Simulation summary

crystal; space group; case; method; result; experiment
Pb2HfTiO6; P4mm; -; DFT (LDA); "lowest optical phonon at the zone centre (negative if imaginary) -50.30 cm⁻¹; mean electronic relative permittivity 6.841; long-wavelength refractive index (mean over directions) 2.615"; -
stannous sulfide (SnS); -; sheet; DFT (PBEsol); lowest optical phonon at the zone centre (negative if imaginary) 45.14 cm⁻¹; -
red copper oxide (Cu₂O); Pn-3m; (001) biaxial strain, ε = +1.5%; PET-OMat-S (machine-learned potential); lowest optical phonon at the zone centre (negative if imaginary) 40.40 cm⁻¹; -
magnesium silicon nitride (MgSiN₂); P3m1; (0001) biaxial strain, ε_∥ = +1.5%, ε_⊥ = 0; RPBE; lowest optical phonon at the zone centre (negative if imaginary) 213.4 cm⁻¹; -
ordered Sn₀.₂Si₀.₈C; R3m; -; PET-OMAD-S+D3(BJ) (machine-learned potential); lowest optical phonon at the zone centre (negative if imaginary) 98.44 cm⁻¹; -
HgPbSTe; R3m; on the lattice of CdPbSTe; DFT (LDA); lowest optical phonon at the zone centre (negative if imaginary) 65.72 cm⁻¹; -
Mo2SSe2Te; P3m1; at 2 GPa; PBE+D3(BJ); lowest optical phonon at the zone centre (negative if imaginary) 37.88 cm⁻¹; -
moly disulfide (MoS₂); -; sheet, in-plane uniaxial ε = +0.8%, ⊥ shortest lattice translation; DFT (LDA); lowest optical phonon at the zone centre (negative if imaginary) 288.7 cm⁻¹; -
SnGe₃Si₂N₈; Pm; -; MACE-MPA-0 (machine-learned potential); lowest optical phonon at the zone centre (negative if imaginary) 89.87 cm⁻¹; -
CuI; P4/nmm; -2% uniaxial strain along [110]; r²SCAN+rVV10; lowest optical phonon at the zone centre (negative if imaginary) -36.44 cm⁻¹; -
Zn2SnGeO6; R3; -; rigid-ion Morse (force field); lowest optical phonon at the zone centre (negative if imaginary) 139.2 cm⁻¹; -
PbBi₂Te₄; I-4m2; -; GFN1-xTB (tight binding); lowest optical phonon at the zone centre (negative if imaginary) -93.91 cm⁻¹; -
RuWN₂; R-3m; -; PET-OMAD-S (machine-learned potential); lowest optical phonon at the zone centre (negative if imaginary) -268.1 cm⁻¹; -
tetragonal perovskite barium metatitanate; -; uniaxial [001] strain of -3%, laterally clamped; DFT (PBE); "lowest optical phonon at the zone centre (negative if imaginary) -146.9 cm⁻¹; mean electronic relative permittivity 6.081; long-wavelength refractive index (mean over directions) 2.466; birefringence (extraordinary less ordinary index) -0.172"; unstrained BaTiO3 (P4mm): electronic permittivity 5.76 (square of refractive index), refractive index 2.4 (average), size of the birefringence 0.097 (single crystal, at 450 nm)
Sn₃PtS₆Se₂; Cm; -; PET-MAD-S 1.6+D3(BJ) (machine-learned potential); lowest optical phonon at the zone centre (negative if imaginary) 28.15 cm⁻¹; -
GeZnO₂; R-3m; -; DFT (PBE); lowest optical phonon at the zone centre (negative if imaginary) -138.0 cm⁻¹; -